Simulation summary

* H-Ge(111) with one Ge-H bond on each topmost Ge atom, recoil ejection of Ge from the surface, Ge given 11.12 eV along the outward surface normal, 4 Ge-Ge bonds to the rest of the surface, Δz = 2.34 Å below the highest atom, 1.25 nm² cell, 0 K, single run: r²SCAN molecular dynamics rise of the Ge (at 9.72 fs) 0.52 Å, rise of the Ge (at 20.49 fs) 1.06 Å, rise of the Ge (at 29.98 fs) 1.50 Å, rise of the Ge (at 41.74 fs) 2.04 Å, rise of the Ge (at 54.09 fs) 2.58 Å, rise of the Ge (at 65.04 fs) 3.01 Å